Simulation summary

Formula; Space group; Method; Remark; Heat of formation [eV/atom]
ZrSiCSn; P3m1; GGA-PBE; -; 0.06
Ag2CeP2; P4/nmm; GGA-PBEsol; -; -0.40
Hf3S4Se2; P3m1; r2SCAN+rVV10; doubtful: it includes the strain energy of another functional's geometry; -1.77
AlO3Sc; I4/mcm; MACE-MPA-0+D3(BJ) (machine-learned potential); -; -3.33
NbSiW; P-62m; GGA-PBEsol; -; -0.49
CdGe2SiTe5; P3m1; r2SCAN+rVV10; doubtful: it includes the strain energy of another functional's geometry; -0.02
PtSe4Zr; P2/m; PBE+D3(BJ); -; -0.76
CCu3Se; Pmmm; DFT-LDA; -; 0.54